Within r2SCAN+U, a disordered solid solution of Cu0.75Ni0.25WO4 (space group #13) (remark: The cell didn't keep the structure that is given, since it was strained by 5%, so its values are those of a distorted form) is found to have a net spin moment of 0.00 μB/atom and a volume above Vegard's law of -0.5 %. Within r2SCAN+U, a disordered solid solution of Cu0.875Ni0.125WO4 (space group #13) (remark: The cell didn't keep the structure that is given, since it was strained by 6%, so its values are those of a distorted form) is found to have a net spin moment of 0.00 μB/atom and a volume above Vegard's law of 0.1 %. A disordered solid solution of LaY0.625Ti0.375O3 (space group #62) was studied in r2SCAN+U, where its net spin moment equals 0.00 μB/atom. A disordered solid solution of Lu2Ru0.5Sn1.5O7 (space group #227) was studied in DFT-r2SCAN, where its net spin moment equals 0.00 μB/atom. A disordered solid solution of Mn0.25Mg0.75Se (space group #186) was studied in r2SCAN+rVV10, where its net spin moment equals 0.00 μB/atom. Within DFT-r2SCAN, a disordered solid solution of Cu2Cd0.75Mn0.25SnS4 (space group #121) is found to have a net spin moment of 0.00 μB/atom.